At the DFT (PBEsol) level, AgCdIrH6 (F-43m) (at the lattice parameters of NaCdIrH6) shows a minimum optical phonon frequency ω_min at the Γ point (imaginary modes negative) of -381.4 cm^-1.

At the DD-r²SCANH level, SnBiO2Cl (I4mm) (at the lattice parameters of SnBiO2Br) shows a calculated minimum vertical band gap of 3.138 eV.